Computed values

When Ge-doped InAlP2 (P4̅m2), 6.25% Ge_P, 1.4×10²¹ cm⁻³ (ordered alloy supercell, periodic charge-neutral doping, pristine r2SCAN lattice constants, SOC not included) is calculated with LAK on r2SCAN geometries (remark: not checked against measurements; its carriers are neither clearly free nor bound; the valence band edge is ill-defined), the calculated band center of the minority-spin Ge p states within the gap relative to E_VBM is 0.53 eV, the calculated lowest energy of the minority-spin Ge p-like state in the forbidden gap, measured from the valence-band maximum is 0.40 eV, the calculated top of the spin-minority Ge p states within the gap relative to the valence band maximum is 0.79 eV, the occupation of the in-gap Ge p level in the minority-spin channel is 0.0 % and the minority-spin Ge p gap-level weight on Ge is 28 %.